We ran PBE on CuPt-ordered Ga2AsSb (R3m) (-1.5% uniaxial strain along [0001], other dimensions held) and found that its DOS near E<sub>F</sub> (about ±0.2 eV) is 0.028 states/eV per atom, its ΔE vs. the undeformed cell is 2.191 meV atom⁻¹ and its uniaxial tensile stress (negative in compression) is -1.741 GPa.